MACE-MPA-0 (machine-learned potential) predicts that Al$_{4}$Zr$_{2}$Y [I4/mmm] has a formation energy of -0.47 eV per atom.
HSE06+D3(BJ) predicts that XeC2O4F2 [C2/m] (remark: doubtful: it includes the strain energy of another functional's geometry) has a formation energy of -1.03 eV per atom.
r²SCAN predicts that Pd$_{5}$P [C2/m] has a formation energy of -0.35 eV per atom.
GGA-PBEsol gives barium lutetium tantalate [P4/mmm] a formation energy of -3.13 eV per atom.
DFT-LDA predicts that Bi$_{2}$Hf$_{6}$P [P$\bar{6}$2m] (remark: doubtful: it includes the strain energy of another functional's geometry) has a formation energy of -0.51 eV per atom.
r²SCAN gives Hf6NiBi2 [P-62m] a formation energy of -0.31 eV per atom.
GGA-PBEsol gives CrTiBr5 [Immm] a formation energy of -0.89 eV per atom.
r²SCAN gives Hf2RuPdAs2 [I-42d] a formation energy of -0.85 eV per atom.